Simulation summary

Sr8O7 (Fm-3m, #225) by r2SCAN+rVV10 -> density 4.82 g/cm³, energy above competing phases 64 meV/atom, cohesive energy 5.14 eV/atom
Hf4AlSb2N2 (P6_3/mmc, #194), without spin polarization by r2SCAN+rVV10 -> density 10.39 g/cm³, cohesive energy 6.13 eV/atom, states at Fermi level 0.272 per eV per atom
BaSrCoUO6 (P-1, #2) by r2SCAN+U -> density 7.15 g/cm³, energy above competing phases 20 meV/atom
MnCrTiO7 (P-3, #147) by r2SCAN+U+rVV10 -> density 3.87 g/cm³
Pd8Zr33N30 (R32, #155) by DFT (r2SCAN) -> density 7.80 g/cm³, energy above competing phases 75 meV/atom, cohesive energy 6.83 eV/atom, states at Fermi level 0.32 per eV per atom
Pt2Ga (Fm-3m, #225) by DFT (r2SCAN) -> density 15.51 g/cm³, energy above competing phases 14 meV/atom, cohesive energy 5.28 eV/atom, states at Fermi level 0.34 per eV per atom
Tl2SrO4 (Pnma, #62) by DFT (r2SCAN) -> density 9.15 g/cm³, energy above competing phases -32 meV/atom, cohesive energy 3.96 eV/atom
Li4Mg2SiTe2 (P-3m1, #164) by DFT (r2SCAN) -> density 2.98 g/cm³, energy above competing phases 43 meV/atom, cohesive energy 2.93 eV/atom
Mg3Ni2 (Cmmm) by DFT (r2SCAN) -> density 3.92 g/cm³, energy above competing phases 112 meV/atom, cohesive energy 2.91 eV/atom, states at Fermi level 0.52 per eV per atom
V8C3O (P2, #3) by DFT (r2SCAN) -> density 5.97 g/cm³, cohesive energy 6.05 eV/atom, states at Fermi level 0.425 per eV per atom
disodium dimolybdate (C2/m, #12) by DFT (r2SCAN) -> density 3.36 g/cm³, energy above competing phases 22 meV/atom, cohesive energy 5.21 eV/atom [observed: Na2Mo2O7 (orthorhombic, Cmce): density = 3.53 g/cm³]
Mo5Al22 (Fdd2) by DFT (r2SCAN) -> density 4.35 g/cm³, energy above competing phases 7 meV/atom, cohesive energy 4.25 eV/atom, states at Fermi level 0.14 per eV per atom